At the PBEsol level, ScAlO3 (space group Pmc21) (remark: without LO-TO splitting) shows a highest zone-center phonon of 871 cm-1. According to rVV10, HfZrPtS6 (space group P3m1) has a bulk modulus of 44 GPa. According to PBEsol, Pb2Cd2SSe3 (space group Pm) has a volume of 24.5 Å³/atom. At the rVV10 level, ZrVBr6 (space group P-31m) shows a magnetic moment of 0.00 μB/atom. According to GFN1-xTB (tight binding), B2NP (space group P3m1) (+3% biaxial strain in the (10-10) plane) (remark: without LO-TO splitting) has a highest zone-center phonon of 887 cm-1. According to AM05, MgAgZn (space group P-6m2) has a formation energy of -0.13 eV/atom. According to MS2, TiAuZn (space group P63/mmc) (remark: doubtful: it includes the strain energy of another functional's geometry) has a formation energy of -0.37 eV/atom. According to r2SCAN, Cd3Se2Te (space group C2) (remark: without LO-TO splitting) has a highest zone-center phonon of 185 cm-1. According to SevenNet-l3i5 (machine-learned potential), SnGeSi (space group P3m1) (-2% biaxial strain in the (0001) plane) has a volume of 25.4 Å³/atom. At the r2SCAN level, LaFe2In2B (space group P4/mmm) shows a formation energy of -0.01 eV/atom. According to SevenNet-l3i5 (machine-learned potential), Ti4Cu (space group I4/mmm) has a lowest optical phonon at the zone centre (negative if imaginary) of 88.79 cm⁻¹. At the optB88-vdW level, Mo3Ag (space group Immm) shows a volume of 16.3 Å³/atom. According to vdW-DF3-opt2, TiCuAl (space group Immm) (on the lattice of TiAuAl) has a density of states within about 0.2 eV of the Fermi level of 0.983 states/eV per atom. According to PBEsol, Ga3BP4 (space group R3m) (-2% uniaxial strain along [0001]) (remark: without LO-TO splitting) has a highest zone-center phonon of 738 cm-1. According to PBEsol, NbMo2Cu (space group P4/mmm) has an elastic constant C13 of 189.3 GPa, an elastic constant C33 of 263.2 GPa, an elastic constant C44 of 98.10 GPa, a Drude plasma energy (mean over directions) of 6.734 eV, a Drude plasma energy (in the basal plane) of 6.876 eV and a Drude plasma energy (along c) of 6.439 eV. According to mBEEF, L12 Ni3Fe has a density of states within about 0.2 eV of the Fermi level of 0.595 states/eV per atom, a mean Fermi velocity of 3.895 10⁵ m/s, a spin polarisation near the Fermi level of -55.85 % and a largest spin moment on one atom of 3.156 μB. When it is measured, the ordered moment is 2.97 μB (Cu3Au type, for Fe, ordered, neutron diffraction).